Simulation summary

1. gaseous TaF2Cl3, name: trichlorodifluorotantalum: binary-encounter-Bethe (BEB) theory on G0W0 levels//ωB97X-D3(BJ) (remark: not checked against measurements) total electron-impact ionization cross section at 15 eV 1.07 Å², total electron-impact ionization cross section at 20 eV 4.61 Å², total electron-impact ionization cross section at 30 eV 9.75 Å², total electron-impact ionization cross section at 50 eV 14.2 Å², total electron-impact ionization cross section at 70 eV 15.5 Å², total electron-impact ionization cross section at 100 eV 15.4 Å²
2. gaseous TaF5(OH2), name: aquapentafluorotantalum: binary-encounter-Bethe (BEB) theory on Hartree-Fock orbitals with an ωB97M-V threshold (remark: not checked against measurements) total electron-impact ionization cross section at 15 eV 0.0260 Å², total electron-impact ionization cross section at 20 eV 0.656 Å²